Calculated properties

FO2RbTe in P2_1/m, monoclinic / DFT-r2SCAN / total magnetic moment per atom 0.0 μB per atom
Ca7Mg5O24Te4 in P1, triclinic / DFT-r2SCAN / static k value 14
lithium aluminum boride (LiAl4B3) in P-3m1, trigonal / DFT-r2SCAN / total magnetic moment per atom 0.0 μB per atom
intermetallic Sr2In in P6_3/mmc, hexagonal / DFT-r2SCAN / intermediate principal plasma energy normalized to the largest 0.66
HgO2 in Pnnm / DFT-HSE06 / theoretical smallest direct gap 2.95 eV
InS in P42/m / DFT-HSE06 / theoretical band-gap energy 1.5 eV [observed: InS (β, orthorhombic, Pnnm): band gap = 2.07 eV (indirect)]
thorium nickel hydride (ThNi5H) in P3m1, trigonal / DFT-r2SCAN (remark: the magnetic order is undecided) / total magnetic moment per atom 0.1 μB per atom
Na3SbS3 in P213 / DFT-r2SCAN / mean atomic volume 23 A^3/atom
molybdenum palladium phosphide (Mo4PdP5) in P6_3/mmc, hexagonal / DFT-PBEsol / PBEsol orientation-averaged coefficient of linear thermal expansion α at 300 K in the full quasiharmonic approximation 6.6 ×10⁻⁶ K⁻¹ / degree of compensation of positive thermal expansion by NTE modes at T = 300 K, calculated with PBEsol 0.0 %
sodium cadmium antimonide (NaCdSb) in Pnma, orthorhombic / r2SCAN+rVV10 / conduction-band effective mass 0.15 m_0
PbPd(CN)4 in P2/c / derived from perturbation theory for the dielectric response (r2SCAN) / in-plane birefringence 0.253
intermetallic NaCd2 in P6/mmm, hexagonal / DFT-r2SCAN / total magnetic moment per atom 0.0 μB per atom
Cs2HI3Cl2 in C2/m / vdW-DF-cx / formation enthalpy -1.1 eV/atom
ThPt2Si2 in P4/nmm / DFT-r2SCAN / total magnetic moment per atom 0.0 μB per atom
yttrium rhodium silicide (YRh2Si) in R-3m, rhombohedral / r2SCAN+rVV10 / total magnetic moment per atom 0.0 μB per atom
GeHfS in P4/nmm, tetragonal / r2SCAN+rVV10 / formation enthalpy -1.2 eV/atom